Simulation summary

When Cs2LiYbI6 in Fm-3m is calculated with HSE06, the calculated direct band gap is 1.29 eV.